When an ordered monolayer of the thiol C11H24OS (R-SH → RS* + H*, R = 11-hydroxyundecyl, H* on a surface anion) on bare (-111)-oriented monoclinic ZrO<sub>2</sub> surface (packing density 4.51 molecules/nm², 2 per supercell) is calculated with rev-vdW-DF2 (remark: this kind of calculation missed its lab check; such tilts were far too large; protons moved, so the layer isn't quite the equation's product), the mean tilt of the tails from the surface normal is 41.5 degrees.
We ran rev-vdW-DF2 on an ordered monolayer of the sulfonic acid C6H6O3S (R-SO3H → RSO3* + ½ H2, R = phenyl) on adsorbate-free Ir(111) surface (packing density 3.93 molecules/nm², 2 per supercell) (remark: this kind of calculation missed its lab check; such tilts were far too large) and found that its mean tilt of the tails from the surface normal is 1 degrees.
When an ordered monolayer of the phosphonic acid C12H27O3P (R-PO(OH)2 → RPO3H* + ½ H2, R = dodecyl) on bare Cu(110) (4.46 molecules per nm², 2 per cell) is calculated with rev-vdW-DF2 (remark: this kind of calculation missed its lab check; such tilts were far too large), the mean tilt of the tails from the surface normal is 42 degrees.
When an ordered monolayer of the amine C10H6F17N (R-NH2 → RNH2*, R = 1H,1H,2H,2H-perfluorodecyl) on bare rutile TiO2(110) (2.09 molecules per nm², 2 per cell) is calculated with rev-vdW-DF2 (remark: this kind of calculation missed its lab check; sensitive to the slab's thickness; such tilts were far too large), the mean tilt of the tails from the surface normal is 58.5 degrees.
When an ordered monolayer of the phosphonic acid C18H39O3P (R-PO(OH)2 → RPO3H* + ½ H2, R = octadecyl) on adsorbate-free Al(111) surface (packing density 4.15 molecules/nm², 2 per supercell) is calculated with rev-vdW-DF2 (remark: this kind of calculation missed its lab check; such tilts were far too large), the mean tilt of the tails from the surface normal is 46 degrees.
We ran rev-vdW-DF2 on an ordered monolayer of the silanetriol C6H8O3Si (O-H* + R-Si(OH)3 → O-Si(OH)2R* + H2O, R = phenyl) on 4H-SiC(0001), with one OH on each top Si atom (4.88 molecules per nm², 2 per cell) (remark: this kind of calculation missed its lab check; on the hexagonally stacked one of this polytype's two terraces; such tilts were far too large; the silanes aren't cross-linked) and found that its mean tilt of the tails from the surface normal is 17 degrees.
We ran rev-vdW-DF2 on an ordered monolayer of the thiol C12H26S (R-SH → RS* + ½ H2, R = dodecyl) on adsorbate-free Nb(110) surface (packing density 5.21 molecules/nm², 2 per supercell) (remark: this kind of calculation missed its lab check; such tilts were far too large) and found that its mean tilt of the tails from the surface normal is 25 degrees.
When an ordered monolayer of the thiol C12H26S (R-SH → RS* + ½ H2, R = dodecyl) on adsorbate-free Re(0001) surface (packing density 4.36 molecules/nm², 2 per supercell) is calculated with rev-vdW-DF2 (remark: this kind of calculation missed its lab check; such tilts were far too large), the mean tilt of the tails from the surface normal is 39.5 degrees.
When an ordered monolayer of the carboxylic acid C8H8O2 (R-COOH → RCOO* + H*, R = benzyl, H* on a surface anion) on clean rutile SnO<sub>2</sub>(110) slab (packing density 4.66 molecules/nm², 2 per supercell) is calculated with rev-vdW-DF2 (remark: this kind of calculation missed its lab check; sensitive to the slab's thickness; such tilts were far too large; not every molecule is bonded to the surface; protons moved, so the layer isn't quite the equation's product), the mean tilt of the tails from the surface normal is 45 degrees.
We ran rev-vdW-DF2 on an ordered monolayer of the alcohol C8H18O (R-OH → RO* + ½ H2, R = octyl) on bare Mo(110) (4.09 molecules per nm², 2 per cell) (remark: this kind of calculation missed its lab check; such tilts were far too large) and found that its mean tilt of the tails from the surface normal is 42 degrees.